Q: What does r2SCAN give for Au on Si's site next to C on Si's site in diamond cubic Si in Fd-3m (charge 0, Cs but nearly C3v symmetry, local vibrational mode: the 2nd highest of 2)?
A: The harmonic wavenumber is 657 cm-1, the harmonic vibrational frequency (64-site supercell, single k-point) is 622 cm-1 and the harmonic vibrational wavenumber after ¹²C → ¹³C isotopic substitution of the defect's C is 637 cm-1.

Task: estimate the PBEsol at r²SCAN's lattice result for the C–K complex (C$_{O}$–K$_{i}$) in α-quartz silicon(IV) oxide in P3$_2$21 (charge +2, C1 symmetry, local vibrational mode: the only one, in a phonon gap) (remark: its lab check passed, but had no case like this; may lie within the host's longitudinal optical band).
Answer: harmonic wavenumber 895 cm-1

Task: estimate the ωB97X-D3(BJ) result for gaseous SiHF (name: fluorosilylene).
Answer: vibrational wavenumber in the harmonic approximation (mode 1 out of 3, lowest first) 849 cm-1, vibrational wavenumber in the harmonic approximation (mode 2 out of 3, lowest first) 882 cm-1 and vibrational wavenumber in the harmonic approximation (mode 3 out of 3, lowest first) 2012 cm-1

Task: estimate the r2SCAN result for C on Si's site next to Hf on Si's site in β-Si3N4 in P63/m (charge -2, C1 symmetry, local vibrational mode: the highest of 2, mainly a stretch of N-C).
Answer: harmonic wavenumber 1474 cm-1, harmonic vibrational wavenumber after ¹²C → ¹³C isotopic substitution of the defect's C 1440 cm-1 and ν̃_harm (¹⁴N → ¹⁵N at an N 1.31 Å from the defect C) 1456 cm-1

Q: What does rev-vdW-DF2 give for the band of the bend of GeH bonded to three Ge (18 modes per cell) on H/Ge(111) at 1 ML coverage (one H atop each surface Ge) (1.2 nm² per periodic cell)?
A: The intensity-weighted ⟨ν̃_harm⟩ is 533 cm-1.

Q: What does RPBE at r²SCAN's lattice give for interstitial H next to interstitial O in zinc-blende SiGe in F-43m (an ordered alloy, charge -1, Cs symmetry, local vibrational mode: the 2nd highest of 8, shared by the defect's O and H)?
A: The harmonic vibrational frequency (64-site supercell, single k-point) is 899 cm-1.

Task: estimate the ωB97X-D3(BJ) result for gaseous CoS2⁻ (quintet, anion of: cobalt disulfide) (remark: a ground state's spin is unsure).
Answer: vibrational wavenumber in the harmonic approximation (mode 1 out of 4, lowest first) 63 cm-1, vibrational wavenumber in the harmonic approximation (mode 2 out of 4, lowest first) 63 cm-1, vibrational wavenumber in the harmonic approximation (mode 3 out of 4, lowest first) 422 cm-1 and vibrational wavenumber in the harmonic approximation (mode 4 out of 4, lowest first) 568 cm-1

Task: estimate the RPBE at r²SCAN's lattice result for the Ba–H complex (Ba$_{Hf}$–H$_{i}$) in monoclinic hafnium(IV) oxide (charge -3, C1 symmetry, local vibrational mode: the 3rd highest of 3) (remark: may depend on the cell's size and k-points).
Answer: harmonic wavenumber 961 cm-1

Q: What does r2SCAN give for the Cl–N complex (Cl$_{C}$–N$_{i}$) in 4H-carborundum (4H polytype, charge 0, Cs symmetry, local vibrational mode: the only one found about its light atoms)?
A: The harmonic wavenumber is 1163 cm-1 and the ν̃_harm (¹⁴N → ¹⁵N at the defect's N) is 1135 cm-1.

Q: What does r²SCAN+rVV10 give for the band of the bend of OH bonded to two Al (the 3rd highest in wavenumber of 3 such; one mode per cell) at the reacting site before the step O-H* + SiCl4 → O-SiCl3* + HCl on hydroxylated α-Al$_2$O$_3$(0001) surface with 15.3 bridging OH groups per nm² (1.4 nm² per periodic cell) (remark: such values missed their lab check in r2SCAN+rVV10; less sure, as it couples to atoms that were held)?
A: The harmonic wavenumber is 764 cm-1 and the harmonic frequency of the deuterated isotopologue (D replacing H) is 607 cm-1.

Task: estimate the HSE06 at r²SCAN's lattice result for the As–H complex (As$_{N}$–H$_{i}$) in gallium mononitride (charge -1, Cs symmetry, local vibrational mode: the highest of 3, mainly a stretch of Ga-H).
Answer: harmonic wavenumber 1863 cm-1

Task: estimate the ωB97X-D3(BJ) result for gaseous InHBr⁺ (singlet, cation of: bromohydridoindium).
Answer: vibrational wavenumber in the harmonic approximation (mode 1 out of 4, lowest first) 330 cm-1, vibrational wavenumber in the harmonic approximation (mode 2 out of 4, lowest first) 432 cm-1, vibrational wavenumber in the harmonic approximation (mode 3 out of 4, lowest first) 433 cm-1 and vibrational wavenumber in the harmonic approximation (mode 4 out of 4, lowest first) 2061 cm-1